crystal; space group; system; functional; result
L12 Fe3Ge; -; substitutional Bi impurity at the Fe site (BiFe), 4.17% Bi doping; PBEsol; "density of states within about 0.4 eV of the Fermi energy 1.073 states/eV per atom; DOS spin polarization near E_F -46.38 %; total spin magnetic moment of the cell 44.35 μ_B; largest local spin magnetic moment μ_spin 2.233 μ_B"
InHf2Zr3N4; C2/m; -; PBEsol; "density of states within about 0.4 eV of the Fermi energy 0.511 states/eV per atom; energy relative to the composition-weighted average of InHf5N4 and InZr5N4 in their C2/m forms -6.042 meV/atom"
Ni3Pt3Ge2Si4; Pmm2; substitutional As impurity at the Si site (AsSi) (site 3 of 4), 1 in every 16 substituted; optB88-vdW; density of states within about 0.4 eV of the Fermi energy 0.312 states/eV per atom
Ti2GaC MAX phase; P63/mmc; Ir substituting for Ga, 1 in 8; PBEsol; density of states within about 0.4 eV of the Fermi energy 0.498 states/eV per atom
TiW2Si2C5; R3m; substitutional Ge impurity at the C site (GeC) (site 3 of 5), 1 in every 20 substituted; r²SCAN+D3(BJ)-ATM+SOC; density of states within about 0.4 eV of the Fermi energy 0.366 states/eV per atom
ordered Ba2.5Sr0.5Mg2; P4/mmm; -; HSEsol; density of states within about 0.4 eV of the Fermi energy 0.845 states/eV per atom
PtRhLa2P2; P3m1; -; HSE06; density of states within about 0.4 eV of the Fermi energy 0.287 states/eV per atom
PbRhCe; P-62m; -; r2SCAN; "density of states within about 0.4 eV of the Fermi energy 1.058 states/eV per atom; DOS spin polarization near E_F 43.69 %; largest local spin magnetic moment μ_spin 0.703 μ_B"
AlCo2Zr2; P4/mbm; neutral Co antisite on the Al site (CoAl), 30-atom simulation cell; PBEsol; "density of states within about 0.4 eV of the Fermi energy 0.991 states/eV per atom; DOS spin polarization near E_F -0.69 %; total spin magnetic moment of the cell 0.275 μ_B; largest local spin magnetic moment μ_spin 0.240 μ_B"
ZnAg6Ni; P4/mmm; -; LDA; density of states within about 0.4 eV of the Fermi energy 0.426 states/eV per atom
Ca2Au4AgAl3; C222; -; vdW-DF2; density of states within about 0.4 eV of the Fermi energy 0.424 states/eV per atom
GaAu; Pnma; substitutional Pt impurity at the Au site (PtAu), 1 in every 16 substituted; HSE12; density of states within about 0.4 eV of the Fermi energy 0.203 states/eV per atom